First-principles data

* gas-phase reaction Ru(chd)(CO)2 + B(OH)(OSiH3)2 → RuH(OB(OSiH3)2)(chd)(CO)2, second reactant: a molecular model of boron's hydroxyl; surface modeled: silica; chd: 1,3-cyclohexadiene: ωB97M-V//ωB97X-D3(BJ) (remark: not checked against measurements; a species has a lower, rearranged form; the path may end in a higher isomer of the product) heat of reaction ΔH at 298 K -37.7 kJ mol⁻¹, ΔG_rxn (100 °C, 1 bar) 38.8 kJ mol⁻¹, ΔG_rxn (200 °C, 1 bar) 59.9 kJ mol⁻¹, ΔG_rxn (300 °C, 1 bar) 81.0 kJ mol⁻¹, ΔG_rxn (400 °C, 1 bar) 102.0 kJ mol⁻¹
* bare Mo(110), Al atom (in C2H6Al; bonded to 2 C, and to 3 Mo of the surface) of the adsorbed product of the step AlMe3 → AlMe2* + Me*, coverage 0.89 per nm²: RPBE ΔSCF on r2SCAN+rVV10 geometries (remark: its lab check passed, but had no case like this; its calibration, in a metal, may not carry over; the product may have lower forms) Al 2p3/2 BE (vs. E_F, one-point calibration to experiment) 72.26 eV
* Ge(110) surface with all other sites capped by H, band of the Si-H stretch of SiH2 bonded to Ge and Si (2 modes per cell) at the reacting site after the step Si2H6(g) → Si2H5* + H* (at two bonded surface atoms (bare Ge and bare Ge)), cell area 1.4 nm²: r2SCAN+rVV10 (remark: the product may have lower forms) intensity-weighted harmonic frequency ΣI_iω_i/ΣI_i 2165 cm-1, Morse-estimated fundamental ν_01 2086 cm-1, harmonic wavenumber after deuteration (H → D) 1553 cm-1
* F⁻-induced Si–O bond scission in the SiO2 model cluster SiF3-OSi(OSiH3)3 in water, explicit solvation by 3 further H2O, 1 mol dm⁻³ etchant, by an associative mechanism: ωB97M-V/SMD//B3LYP-D4 (remark: this method missed its lab check) Gibbs free energy barrier at 25 °C (largest rise from the reactants or any preceding minimum) 40.1 kJ mol⁻¹, log10 of the Eyring rate constant per bond (s⁻¹) at 25 °C and 1 M etchant 5.8
* (101) surface of α-cristobalite SiO2 with a single-silanol density of 4.9 nm⁻², etch step (*O)3SiH + HF(g) → (*O)2SiHF + *OH (HF breaking the Si-O back bond), 1.63 nm² surface cell: HSE06-D3(BJ)//r2SCAN+rVV10 computed E_g of the thin slab before reaction, surface states included 7.72 eV, vacuum-referenced highest occupied eigenvalue of the slab prior to the step -9.00 eV, E_LUMO (slab, before reaction, vs. vacuum) -1.27 eV, computed thin-slab energy gap at the reaction saddle point, taking surface states into account 7.33 eV, computed electronic gap of the thin slab model with surface-bound products, counting surface states 7.51 eV
* α-Ga2O3 [R-3c], Mn replacing Ga (Mn_Ga), dopant-favourable growth limit, (Δμ_Mn, Δμ_Ga) = (-2.46, -2.29) eV with respect to the elements: r2SCAN with HSE06 band edges (remark: the defect may not keep this charge in a larger cell; an unsure finite-size correction; not checked against measurements) E_form at the VBM (q = +4) -2.79 eV
* the reaction Ru(PhEt)(chd)* → Ru(cyclo[CH2CHCHCHCHCH])(PhEt)* + H* on Ru(10-15), PhEt: ethylbenzene, chd: 1,3-cyclohexadiene: harmonic transition-state theory on RPBE//rev-vdW-DF2 (remark: a bond is so stretched that an adsorbate may be little more than its pieces) log10 of the forward rate constant in s⁻¹ at 200 °C 9.6, log10 of the forward rate constant in s⁻¹ at 300 °C 10.2, log10 of the forward rate constant in s⁻¹ at 400 °C 10.7
* a-In-Ga-O (cation ratio In:Ga = 1:1), Ga atom (bonded to 4 O; 3.02 Å from the defect) at interstitial H (charge -1; as H on metal; nearest metals Ga at 1.6 Å, In at 1.9 Å, Ga at 2.7 Å, In at 2.9 Å and Ga at 3.0 Å): r²SCAN (remark: such values missed their lab check; a learned potential made the glass; usually not the lowest form at this charge) ⁷¹Ga quadrupole coupling C_Q (eQV_zz/h) -20.8 MHz, quadrupole asymmetry parameter η 0.67
* clean Si-Co-Si trilayer-terminated CoSi2(111), In atom (bonded to 3 Cl, and to Co and Si of the surface) of intact adsorbed InCl3, adsorbed at a surface density of 0.91 × 10¹⁴ per cm²: RPBE ΔSCF on r2SCAN+rVV10 geometries (remark: its lab check passed, but had no case like this; its calibration, in a metal, may not carry over; at best metastable, as a reacted form is lower) In 3d5/2 BE (vs. E_F, one-point calibration to experiment) 444.62 eV
* 4L-MoS2 (AbA BcB CaC AcA), sites labeled bottom to top, uppercase for anions and lowercase for cations: r2SCAN+rVV10 (remark: not checked against measurements) E_v(Γ) vs. top-surface vacuum level -5.572 eV, layer 1 contribution to the VBM (layers counted from the bottom) 6 %, layer 2 contribution to the VBM (layers counted from the bottom) 34 %, layer 3 contribution to the VBM (layers counted from the bottom) 47 %, layer 4 contribution to the VBM (layers counted from the bottom) 13 %, K-valley conduction band edge E_c relative to the vacuum level on the upper side -4.495 eV
* benzene adsorbed on amorphous Si2N2O with 1.7 NH2, 3.4 OH and 3.4 NH per nm², molecular adsorption, coverage 0.85 nm⁻²: r2SCAN+rVV10 (remark: one small patch, and a learned potential made the glass; the surface is metastable, as it has a lower form) shortest adsorbate-surface C(ads)···H(surf) contact (non-bonded) 2.44 angstrom
* polar orthorhombic (Pca21) HfO2 with Ca on 3.12% of the cation sites and compensating vacancies on 1.56% of the O sites, (001) film at -3% biaxial strain, one quasi-random Hf31CaO63 cell, uniform polarization reversal through the tetragonal structure: r2SCAN+rVV10 average anion displacement during polarization switching, measured against the cations 0.573 angstrom, mean effective charge of an anion over its switching displacement -2.06 e
* the Si adatom on Si-terminated CsCl-type RuSi(210), ideal cut, lowest-energy termination: r²SCAN (remark: not checked against measurements; this ideal face wouldn't be stable in equilibrium) effective energy of formation at 300 °C with respect to the bulk stoichiometric crystal -0.59 eV
* low-density a-InGaZnO4 (ρ = 5.24 g/cm³), O atom (bonded to 2 Ga and 1 Zn; 3.33 Å from the defect) at an O vacancy holding one H (charge +1; as H on metal; the missing O was bonded to 1 In, 1 Ga and 1 Zn; nearest metals In at 2.1 Å, Zn at 2.4 Å, Ga at 3.3 Å, In at 3.5 Å and Zn at 3.7 Å): LAK on r2SCAN geometries (remark: such values missed their lab check; a learned potential made the glass; includes a lasting rearrangement of the glass) ¹⁷O C_Q 4.77 MHz
* amorphous In-Ga oxide (In:Ga = 1:5), Ga atom (bonded to 4 O; 3.42 Å from the defect) at interstitial H (charge -1; as H on metal; nearest metals Ga at 1.5 Å, Ga at 2.8 Å, Ga at 3.1 Å, Ga at 3.3 Å and In at 3.4 Å): LAK on r2SCAN geometries (remark: such values missed their lab check; a learned potential made the glass; usually not the lowest form at this charge) ⁷¹Ga quadrupole coupling C_Q (eQV_zz/h) -15.1 MHz
* Ge-doped wurtzite GaN with Ge on 6.25% of cation sites and charge-compensating vacancies on 2.08% of cation sites, zero external stress, single Ga44Ge3N48 SQS cell, lowest-lying free (unconstrained) switching path found, 48-f.u. cell: r2SCAN+rVV10 (remark: not checked against measurements) polarization switching barrier 101.7 meV per formula unit
* RuO4 adsorbed on Si(100)-(2×1), with one Cl on each dimer atom, coverage 0.85 per nm², reacted: split into Ru (on Si) and 4 × O (on Si), 4 Ru-O bonds opened: HSE06-D3//r2SCAN+rVV10 (remark: not checked against measurements; other products may be lower) adsorption energy with surface reaction, referenced to the gas-phase molecule (exothermic negative) -8.43 eV
* TiN [Fm-3m], H migration by the interstitial mechanism, no tunneling, under 1 bar of H2, as if the solution stayed dilute and no compound formed: RPBE + harmonic transition-state theory on rescaled r2SCAN geometries and vibrations (remark: not checked against measurements) log10 permeability in atoms/(m·s) at 100 °C -18.8, log10 permeability in atoms/(m·s) at 400 °C -1.8, log10 permeability in atoms/(m·s) at 800 °C 6.0
* amorphous multicomponent oxide with In, Ga and Zn cations in a mole ratio of 1:3:6, H atom (neighbours Zn at 1.59 Å (which has 3 O), Zn at 1.73 Å (4 O), Ga at 2.13 Å (3 O); nearest O at 2.43 and 2.59 Å) at an O vacancy holding one H (charge 0; as H on metal; the missing O was bonded to 1 Ga and 2 Zn; nearest metals Ga at 1.7 Å, Zn at 1.8 Å, Zn at 2.2 Å, Zn at 2.6 Å and Ga at 3.2 Å): r²SCAN (remark: not checked against measurements; a learned potential made the glass; this form is never the stable one in HSE06) one-third of the trace of the ¹H hyperfine tensor 216 MHz, A_min(¹H) (hyperfine principal value of smallest magnitude) 212 MHz, ¹H hyperfine coupling tensor principal component (intermediate in magnitude) 214 MHz, A_max(¹H) (hyperfine principal value of largest magnitude) 222 MHz
* the gas-phase dissociation PFCl2 → PCl2 + F: CCSD(T)//ωB97X-D3(BJ) (remark: not checked against measurements) BDE(0 K) 5.00 eV
* 4H-SiC [P6_3mc], interstitial Na (Na_i), 4H structure, net charge +1: r²SCAN Na self-force constant along the softest principal axis 16.7 eV/Å², on-site IFC of Na (intermediate axis) 24.2 eV/Å², on-site force constant of Na along the stiffest direction 24.2 eV/Å²
* cubic zinc-blende AlN with 12.5% of the cations substituted by Ca and 12.5% by Zr, stress-free, Al36Ca6Zr6N48 SQS supercell, one configuration: r2SCAN+rVV10 (remark: not checked against measurements) ΔE relative to wurtzite 77.8 meV per formula unit
* CH3C(O)CHCHCHCH(ads) → CH3C(O)CHCCHCH(ads) + H(ads) on the Ir(111) surface: rev-vdW-DF2 (remark: this method missed its lab check) activation energy from the adsorbed reactant 0.46 eV
* one Ar atom on free-standing graphene with a six-atom hole (one ring) whose 6 rim atoms each carry one H: HSE06-D3(BJ) on r2SCAN+rVV10 geometries (remark: r2SCAN+rVV10 missed its lab check on the few such cases measured) physisorption binding energy E_b (negative for a bound state) -0.120 eV
* wurtzite-type GaN(0001) capacitor with Si-terminated NiSi2(111) electrodes at zero bias, 8 cation planes thick, fluorite-type NiSi2 strained to fit the film, abrupt single-domain model, planes counted from the interface that the polarization points away from: r2SCAN+rVV10 (remark: not checked against measurements) out-of-plane polar shift between the cation and anion sublattices at cation layer 7 0.65 angstrom, out-of-plane polar shift between the cation and anion sublattices at cation layer 8 0.69 angstrom
* reaction Ti(C6H6)* → Ti(cyclo[CCHCHCHCHCH])* + H* on Si-terminated C54-TiSi2(111): rev-vdW-DF2 (remark: this method puts whole depositions too far uphill) energy of reaction with all species adsorbed separately 0.49 eV
* interstitial F at the coherent interface of C54 TiSi2(001) with O-terminated α-quartz SiO2(0001), one solute atom per 0.59 nm², matched at 1:1 surface cells, rotated by 0.1°, SiO2 strained by -2.9% and -3.4%, with a the shortest axis and c the longest: RPBE (remark: not checked against measurements; an idealized interface, with no sites tried inside the SiO2) most negative segregation energy from an interstitial site in bulk TiSi2 (negative if segregation is favoured) -3.69 eV
* the gas-phase dissociative electron attachment e⁻ + MnCl → Mn + Cl⁻: CCSD(T)//ωB97X-D3(BJ) (remark: not checked against measurements) thermochemical reaction threshold ΔE(0 K) -0.06 eV
* reaction Rh(C2H4)2(Cp)* → Rh(cyclo[CCHCHCHCH])(C2H4)2* + H* on Si-terminated MnP-type RhSi(011) (axes b < a < c): RPBE//rev-vdW-DF2 (remark: the reactant is unbound in this method, so this means little) activation energy from the adsorbed reactant 0.65 eV
* dissociative electron capture by gaseous SiF3(NH2) to give SiF2(NH2)⁻ and atomic fluorine: B2GP-PLYP-D3(BJ)//ωB97X-D3(BJ) (remark: not checked against measurements) thermochemical reaction threshold ΔE(0 K) 5.35 eV
* wurtzite GaN, interstitial N (N_i), charge 0, spin 1/2, about Cs symmetry, nucleus: N with 1 N at 1.34 Å and 2 Ga at 1.89 Å, part of the defect, 1.34 Å from the atom with the most spin: PBEsol on HSE06 geometries isotropic hyperfine parameter A_iso of ¹⁴N 2.46 MHz, ¹⁴N anisotropic hyperfine constant b (A∥ = a + 2b) 11.5 MHz, C_Q(¹⁴N) -4.93 MHz, ∫(ρ↑ − ρ↓) dV over the atom's Voronoi cell 0.203 electrons
* an antiparallel bilayer of SnS2 in AbC AcB stacking, sites lettered from the bottom, anions in capitals, in an applied vertical field D/ε0, positive upward, atoms held fixed, steps are vacuum above minus below, without the applied field's own drop: r2SCAN+rVV10 (remark: not checked against measurements) potential step under an external out-of-plane electric field of 2 V/nm 1910.3 mV